Simulation summary

| Crystal | Symmetry | System | Functional | Remark | Result |
|---|---|---|---|---|---|
| restructured a-InGaZnO4 with OH groups after adsorption of 0.9 HF molecules per nm² | - | 1.16 nm² surface cell | r²SCAN+rVV10 | one patch of a glass that a learned potential made | avg. Bader partial charge prior to modification, surface O binding 1 added H -1.25 e; mean atoms-in-molecules (AIM) Bader charge after the modification for surface O having 1 added H in its coordination shell -1.27 e; mean d(O–Ga) of intact back bonds, pre-modification, surface O receiving 1 added H 1.800 Å; d_bb(O–Ga), mean over intact back bonds, after modification, surface O bonded to 1 added H 1.916 Å |
| gaseous P(vinyl)2⁺ | - | singlet, cation of: divinylphosphorus | ωB97X-D3(BJ) | - | Hirshfeld charge of the phosphorus atom 0.44 e; Hirshfeld charge on each vinyl ligand 0.28 e |
| pseudomorphic Zn on Cu(110) | - | - | r²SCAN+rVV10 | - | epitaxial strain relative to fcc (110) at the same volume per atom (positive = tensile) -7.4 % |
| amorphous phase of In-Ga-Zn-O with 3:1:2 cation stoichiometry | - | Ga atom (bonded to 6 O; 3.53 Å from the defect) at interstitial H (charge -1; as H on metal; nearest metals Zn at 1.7 Å, Ga at 1.8 Å, In at 2.6 Å, Ga at 3.2 Å and Zn at 3.2 Å) | DFT-r2SCAN | not checked against measurements; a learned potential made the glass; usually not the lowest form at this charge; without the cell's charged background, about 0.2 eV higher per unit of positive charge; with the core hole its sign may differ | Ga 1s BE shift (initial state only) vs. mean Ga BE of the defect-free film -0.30 eV; initial-state chemical shift of the Ga 1s XPS binding energy from the same atom's defect-free value -0.07 eV |
| a-SiO2 with 4.1 OH/nm² | - | reaction O-Si(nPr)(OMe)2* + H2O → O-Si(nPr)(OH)(OMe)* + MeOH (co-reactant's ligand exchange; following O-H* + Si(nPr)(OMe)3 → O-Si(nPr)(OMe)2* + MeOH; the grafted Si is bonded to one O of the surface), 1.45 nm² surface cell | transition-state theory on ωB97M-V//r²SCAN+rVV10 | r2SCAN+rVV10 missed its lab check on barriers; one patch of a glass that a learned potential made | common logarithm of the rate constant in s⁻¹ for the adsorbed reactant to cross the barrier at 300 °C 2.9; common logarithm of the rate constant in s⁻¹ for the adsorbed reactant to cross the barrier at 400 °C 4.2 |
| bare Pt(111) | - | reaction HfCp2Cl2 → Hf(C5H5)2Cl* + Cl* (HfCp2Cl2 = dichlorobis(cyclopentadienyl)hafnium), 1.07 nm² cell | optB88-vdW//r²SCAN+rVV10 | r2SCAN+rVV10 missed its lab check on barriers; a lower, reacted state exists; its electronic state is in doubt; the saddle covers only part of the step; the saddle may be that of another motion | activation energy from the adsorbed state 0.29 eV |
| HfSi | Pnma | Hf vacancy | DFT-r2SCAN | this method missed its lab check on diffusion in compounds | E_m along b 3.42 eV; total diffusion barrier along the b axis including defect formation, at stoichiometry and 300 °C 5.67 eV |
| NaCl-type SrO–BaO superlattice with (001) orientation | - | (m, n) = (2, 1) cation layers, stress σ = 0, space group I4/mmm | DD-PBE0 on r²SCAN+rVV10 geometries | not checked against measurements | theoretical E_gap 4.4 eV |
| gaseous TiCl4(CO) | - | name: carbonyltetrachlorotitanium | binary-encounter-Bethe (BEB) theory on Hartree-Fock orbitals with an ωB97M-V threshold | not checked against measurements; Hartree-Fock's electronic state may differ from DFT's | total electron ionization (EI) cross-section maximum 17.1 Å²; electron ionization (EI) cross-section peak energy 76 eV |
| the gas-phase oxidative addition IrCl3 + HCl → IrHCl4 | - | - | r²SCAN-D4//ωB97X-D3(BJ) | the same calculation in ωB97M-V missed its lab check on activation energies; strong spin-orbit coupling is left out | activation enthalpy ΔH‡ at 298 K for the triplet pathway from isolated reactants -40.3 kJ mol⁻¹ |
| H_i near the a-SiO2/a-InGaZnO4 interface | - | host a-SiO2, depth from interface 1: 5.7 Å, bonded neighbors: 1 O at q = +1, 1 Si at q = -1 | DFT-r2SCAN | one site in one model; shallow levels aren't counted; its depth differs with its charge | q for E_VBM ≤ E_F ≤ E_CBM in a-InGaZnO4 1 e |
| isolated Mn atom on suspended pristine graphene | - | - | r²SCAN+rVV10 | this method missed its lab check; may not be converged | adsorption energy at the most stable site, relative to the isolated atom (positive = bound) 0.41 eV; saddle-point energy for passing through, measured from the free-atom limit 7.86 eV; lowest-energy-site energy with respect to bulk manganese 3.04 eV; energy at the through-sheet saddle point with respect to bulk manganese 11.32 eV |
| the gas-phase dissociative ionization e⁻ + In(hmds) → In⁺ + hmds + 2 e⁻ | - | hmds: bis(trimethylsilyl)amido | PBE0-D3(BJ)//ωB97X-D3(BJ) | not checked against measurements | E_th (thermochemical, 0 K) 9.22 eV |
| C2H4 adsorbate on W(110) | - | - | detailed balance with unit sticking on RPBE//rev-vdW-DF2 | the same calculation in rev-vdW-DF2 missed its lab check on binding energies | log10 of the desorption rate constant in s⁻¹ at 200 °C 5.6; log10 of the desorption rate constant in s⁻¹ at 300 °C 7.6; log10 of the desorption rate constant in s⁻¹ at 400 °C 9.0 |
| clean Mo(110) | - | C atom (bonded to H and 2 C, and to Mo of the surface; C-C 1.43 to 1.46 Å, C-surface Mo 2.21 Å; one of 3 alike) of intact adsorbed benzene, adsorption density 0.89 nm⁻² | RPBE ΔSCF on r²SCAN+rVV10 geometries | its lab check passed, but had no case like this | Fermi-referenced C 1s XPS binding energy calibrated to a single measured peak 283.97 eV |
| the gas-phase reaction Zr(MeCp)(OH)3 → Zr(MeCp)(OH)2 + OH | - | - | a collision-limit estimate on ωB97M(2)//PBE0-D3(BJ) | not checked against measurements | upper-bound log10 k(p→∞) at 200 °C, with k in s⁻¹ -36.3; upper-bound log10 k(p→∞) at 300 °C, with k in s⁻¹ -26.9; upper-bound log10 k(p→∞) at 400 °C, with k in s⁻¹ -20.3 |